| Formula | Symmetry | System | Functional | Vacuum work function [eV] |
|---|---|---|---|---|
| Mg2PtPd3 | Cmmm | (010) surface, 18.2 Å film | DFT-r2SCAN | 4.45 |
| Sc7Y3 | - | (100)-cut slab, ~8 Å thick ({110} of the parent cubic lattice), outermost Sc replaced by Zr | DFT-PBEsol | 3.16 |
| La2NiAl4Ge2 | I4/mmm | (100) surface, 6.3 Å film | DFT-PBEsol | 3.69 |
| CoNb4Ru5 (110) surface | C2/m | film thickness 11.9 Å | optPBE-vdW | 4.31 |